The He interstitial in ZrSi2 [Cmcm, no. 63] (under 1 bar of He, if no compound forms) was studied in r2SCAN+rVV10 on rescaled r2SCAN geometries (remark: not checked against measurements), where its log10 of the solubility in He atoms per host atom (100 °C) equals -49.8, its log10 of the solubility in He atoms per host atom (400 °C) equals -30.7 and its log10 of the solubility in He atoms per host atom (800 °C) equals -21.9.

Within r2SCAN, the He interstitial in MoN [Pnma, no. 62] (under 1 bar of He, if no compound forms) (remark: not checked against measurements; the defect's cell may have distorted, which slightly raises its energy) is found to have a log10 of the solubility in He atoms per host atom (100 °C) of -64.8, a log10 of the solubility in He atoms per host atom (400 °C) of -39.0 and a log10 of the solubility in He atoms per host atom (800 °C) of -27.1.